First-principles data

formula	symmetry	system	functional	remark	surface energy σ [J m⁻²]
B2 SrCd	-	(110) surface plane, thickness t = 16.9 Å	SevenNet-0 (machine-learned potential)	-	0.3
LaIn3	Pm-3m	(111) surface, 10.8 Å film	DFT (PBE)	doubtful: it includes the strain energy of another functional's geometry	0.7
Cu2HgZn	Pmmm	(110) surface plane, thickness t = 8.6 Å	PET-MAD-S 1.6 (machine-learned potential)	-	0.9
Mg2ZnO3	C2/m	(001) surface plane, thickness t = 11.3 Å	rigid-ion Morse (force field)	-	1.6
CaSb2	P2_1/m	(010) surface plane, thickness t = 6.4 Å	DFT (PBE)	-	0.6
CdZn3O4	P3m1	(11-20) surface plane, thickness t = 4.9 Å	PBE+D3(BJ)	doubtful: it includes the strain energy of another functional's geometry	1.1
In5PAs2Sb2	R3m	(11-20) surface plane, thickness t = 4.5 Å	DFT-LDA	doubtful: it includes the strain energy of another functional's geometry	0.5
TiTaNbC3	Imm2	(010) surface plane, thickness t = 6.6 Å	MACE-MPA-0 (machine-learned potential)	-	2.0
Al5P2As3	R3m	(11-20) surface, 4.0 Å film	vdW-DF2	doubtful: it includes the strain energy of another functional's geometry	0.7
PbSnSTe	R3m	(11-20) surface, 8.6 Å film	SCAN	doubtful: it includes the strain energy of another functional's geometry	0.2
PdNiAg2	Pmmm	(110) surface plane, thickness t = 9.1 Å	PET-OMat-S (machine-learned potential)	-	1.0
W2GeSi3	Amm2	(010) surface, 9.1 Å film	DFT (PBEsol)	-	2.3